We ran RPBE on F at the Σ27 (115)[1-10] symmetric tilt grain boundary in fcc Cu (one solute atom per 1.00 nm²) (remark: the same calculation in r2SCAN missed its lab check) and found that its segregation energy from a substitutional site in bulk Cu (negative if bound) (most stable site) is -0.31 eV.